With GGA-PBEsol, we obtain for Zr2Ni3Ir (R-3m) (remark: doubtful: the cell and its end members may not have kept one structure) an energy of mixing ΔE_mix (reference states: ZrNi2 and ZrIr2, both in space group Fd-3m) of -75.26 meV/atom.